First-principles data

anti-CdI2-type dititanium monoxide was studied in LDA, where its D(E) averaged from about 0.2 eV below to about 0.2 eV above E<sub>F</sub> equals 0.364 states/eV per atom and its ⟨v<sub>F</sub>⟩ equals 3.608 10⁵ m/s.